| Compound | Symmetry | Case | Functional | Remark | Result |
|---|---|---|---|---|---|
| Ti2CN (11-20) surface | R-3m | 8.9 Å thin film | DFT-LDA | - | electronic DOS in a window of about ±0.2 eV centered on the Fermi energy 0.428 states/eV per atom |
| vanadium diselenide | P-3m1 | - | DFT-LDA | not the ground state | electronic DOS in a window of about ±0.2 eV centered on the Fermi energy 0.796 states/eV per atom; avg. Fermi velocity vF 3.070 10⁵ m/s; largest on-site spin moment 0.000 μ_B |